1. Ru(EtCp)(dmpd) adsorbed on Ru(10-15) precovered with 5.9 NH per nm², 1.69 nm² cell, dmpd: 2,4-dimethylpentadienyl: optB88-vdW//rev-vdW-DF2 (remark: the same calculation in rev-vdW-DF2 missed its lab check on clean surfaces; the layer rearranges into a higher form than its reference, and a lower one may exist; the search may have missed a lower arrangement of the layer) energy of adsorption (negative = exothermic) -2.16 eV, change in adsorption energy relative to the clean surface (positive = weaker binding) 2.02 eV
2. SiMe4 adsorbed on bare GaN(10-10), associative (non-dissociative) adsorption at 1.01 nm⁻²: RPBE-D3//r²SCAN+rVV10 (remark: not checked against measurements) adsorption energy, defined as E(adsorbate/surface) − E(surface) − E(free adsorbate) -0.63 eV
3. atomic N adsorbed on hydroxylated monoclinic ZrO2(-111), with 2.3 terminal OH, 2.3 bridging OH and 2.3 H2O per nm², surface concentration 0.75E14 cm-2: r²SCAN+rVV10 (remark: not checked against measurements; at best metastable, as a reacted form is lower in r2SCAN+rVV10; a bond of the surface opens) adsorption energy, defined as E(adsorbate/surface) − E(surface) − E(free adsorbate) -1.52 eV, adsorption energy E$_{ads}$, with ½ E(N$_2$) as the adsorbate reference 3.28 eV
4. SiH2I2 adsorbed on Ni/Si-terminated NiSi(111) precovered with 8.6 CO per nm², 1.16 nm² cell: r²SCAN+rVV10//rev-vdW-DF2 (remark: the same calculation in rev-vdW-DF2 missed its lab check on clean surfaces; the surface itself rearranges; it may split as it lands) energy of adsorption (negative = exothermic) -0.48 eV
5. SiH$_3$Cl adsorbed on the Si-terminated CoSi$_2$(111) surface pre-covered by 5.4 Co nm⁻², 1.12 nm² of surface per periodic cell: r²SCAN+rVV10//rev-vdW-DF2 (remark: the same calculation in rev-vdW-DF2 missed its lab check on clean surfaces; may include the slab's own magnetism; an adsorbed state may be short-lived; it may split as it lands) energy of adsorption (negative = exothermic) -2.41 eV
6. SiH$_3$Cl adsorbed on Si-terminated PtSi(011) (axes b < a < c) precovered with 6.3 Cl per nm², 1.58 nm² of surface per periodic cell: r²SCAN+rVV10//rev-vdW-DF2 (remark: the same calculation in rev-vdW-DF2 missed its lab check on clean surfaces) energy of adsorption (negative = exothermic) -0.28 eV, change in adsorption energy relative to the clean surface (positive = weaker binding) 0.07 eV
7. SiMe2(NMe2)2 adsorbed on bare wurtzite ZnO(10-10), associative (non-dissociative) adsorption at 0.75 nm⁻²: rev-vdW-DF2//r²SCAN+rVV10 (remark: not checked against measurements) adsorption energy, defined as E(adsorbate/surface) − E(surface) − E(free adsorbate) -1.79 eV
8. I2 adsorbed on Si-terminated MnP-type RhSi(011) (axes b < a < c) precovered with 17.7 F per nm², 1.58 nm² cell: RPBE//rev-vdW-DF2 (remark: the same calculation in rev-vdW-DF2 missed its lab check on clean surfaces; the surface itself rearranges; an adsorbed state may be short-lived; only a state on top of the layer, and a chemisorbed one may have been missed; the layer has a lower arrangement that the search missed; may include a further rebuilding of the surface) energy of adsorption (negative = exothermic) 0.12 eV
9. (CH3)3CNH2 adsorbed on Rh(111) precovered with 6.0 Cl per nm², 1.01 nm² cell: RPBE//rev-vdW-DF2 (remark: the same calculation in rev-vdW-DF2 missed its lab check on clean surfaces) energy of adsorption (negative = exothermic) 0.08 eV, change in adsorption energy relative to the clean surface (positive = weaker binding) 0.39 eV
10. Ru(EtCp)2 adsorbed on bare monoclinic HfO2(001), associative (non-dissociative) adsorption at 0.95 nm⁻²: RPBE-D3//r²SCAN+rVV10 (remark: not checked against measurements; partly dissociated, with a bond stretched by over 18%; the surface is metastable, as it has a lower form; a bond of the surface opens) adsorption energy, defined as E(adsorbate/surface) − E(surface) − E(free adsorbate) -0.71 eV
11. CH2CCHCCH adsorbed on Al/Cu-terminated η2-CuAl(001) (axes b < c < a): RPBE//rev-vdW-DF2 (remark: the same calculation in rev-vdW-DF2 missed its lab check) energy of adsorption (negative = exothermic) -1.89 eV, formation energy relative to CH$_4$(g) and H$_2$(g) 7.75 eV
12. EtSH adsorbed on β-Si3N4(0001) with 6.0 Cl and 6.0 NH per nm², associative (non-dissociative) adsorption at 0.67 nm⁻²: rev-vdW-DF2//r²SCAN+rVV10 (remark: not checked against measurements) adsorption energy, defined as E(adsorbate/surface) − E(surface) − E(free adsorbate) -0.26 eV
13. Si$_2$Cl$_6$ on (110)-oriented tetragonal MoSi$_2$ with a mixed Mo/Si terminating layer: optB88-vdW//rev-vdW-DF2 (remark: the same calculation in rev-vdW-DF2 missed its lab check) energy of adsorption (negative = exothermic) -2.11 eV, formation energy taking HCl(g), SiH$_4$(g) and H$_2$(g) as reference states -7.02 eV
14. SiF4 adsorbed on bare bixbyite In2O3(111), coverage 0.56 per nm², intact: rev-vdW-DF2//r²SCAN+rVV10 (remark: not checked against measurements; at best metastable, as a reacted form is lower in r2SCAN+rVV10) adsorption energy, defined as E(adsorbate/surface) − E(surface) − E(free adsorbate) -1.04 eV
15. PH$_3$ on Si(111) whose top Si atoms each carry one F, associative (non-dissociative) adsorption at 0.87 nm⁻²: RPBE-D3//r²SCAN+rVV10 (remark: not checked against measurements; an idealized termination) adsorption energy, defined as E(adsorbate/surface) − E(surface) − E(free adsorbate) -0.04 eV
16. MoF$_6$* on CH$_3$-precovered Mo(321), 5.4 CH$_3$ nm⁻², 1.11 nm² of surface per periodic cell: r²SCAN+rVV10//rev-vdW-DF2 (remark: the same calculation in rev-vdW-DF2 missed its lab check on clean surfaces; it may split as it lands) energy of adsorption (negative = exothermic) -4.20 eV
17. H$_2$ on the Al/Co-terminated (110) surface of CoAl at an initial Cl coverage of 7.7 atoms nm⁻², 0.91 nm² of surface per periodic cell: RPBE//rev-vdW-DF2 (remark: the same calculation in rev-vdW-DF2 missed its lab check on clean surfaces; it may split as it lands) energy of adsorption (negative = exothermic) 0.03 eV
18. substrate-free MoS$_2$ monolayer with sulfur vacancies on 1/16 of its top-face S sites and adsorbed AsH$_3$, associative (non-dissociative) adsorption at 0.72 nm⁻²: r²SCAN+rVV10 (remark: not checked against measurements) adsorption energy, defined as E(adsorbate/surface) − E(surface) − E(free adsorbate) -0.24 eV
19. AsH3 adsorbed on bare TiN(111), ending in Ti, coverage 1.08 per nm², intact: RPBE (remark: the same calculation in r2SCAN+rVV10 missed its lab check; the slab's magnetism is unchecked; at best metastable, as a reacted form is lower in r2SCAN+rVV10) adsorption energy, defined as E(adsorbate/surface) − E(surface) − E(free adsorbate) -0.53 eV
20. BCl3 adsorbed on fluorinated bixbyite Y2O3(111), with 9.3 F per nm², coverage 0.52 per nm², intact: rev-vdW-DF2//r²SCAN+rVV10 (remark: not checked against measurements; one of several forms of this termination) adsorption energy, defined as E(adsorbate/surface) − E(surface) − E(free adsorbate) -2.35 eV
21. CO on α-cristobalite SiO$_2$(101) with 4.9 OCH$_3$/nm², associative (non-dissociative) adsorption at 0.61 nm⁻²: rev-vdW-DF2//r²SCAN+rVV10 (remark: not checked against measurements; at best metastable, as a reacted form is lower in r2SCAN+rVV10) adsorption energy, defined as E(adsorbate/surface) − E(surface) − E(free adsorbate) -0.08 eV
22. HBr/H$_2$S-precovered zinc-blende ZnS(110) (one H$_2$S per top Zn, 33% split into SH and H), associative (non-dissociative) adsorption at 0.82 nm⁻²: r²SCAN+rVV10 (remark: not checked against measurements; at best metastable, as a reacted form is lower in r2SCAN+rVV10) adsorption energy, defined as E(adsorbate/surface) − E(surface) − E(free adsorbate) -0.41 eV
23. CF$_2$/a-Ta$_2$O$_5$ with 4.7 surface OH groups per nm², associative (non-dissociative) adsorption at 0.79 nm⁻²: rev-vdW-DF2//r²SCAN+rVV10 (remark: not checked against measurements; one small patch, and a learned potential made the glass; the surface is metastable, as it has a lower form; at best metastable, as a reacted form is lower in r2SCAN+rVV10; a bond of the surface opens) adsorption energy, defined as E(adsorbate/surface) − E(surface) − E(free adsorbate) -1.24 eV
24. MoBr$_4$* on Si-terminated Mo$_3$Si(110) precovered by N(CH$_3$)$_2$* at 3.7 nm⁻², 1.35 nm² of surface per periodic cell: optB88-vdW//rev-vdW-DF2 (remark: the same calculation in rev-vdW-DF2 missed its lab check on clean surfaces; the layer rearranges into a higher form than its reference, and a lower one may exist; the search may have missed a lower arrangement of the layer) energy of adsorption (negative = exothermic) -2.14 eV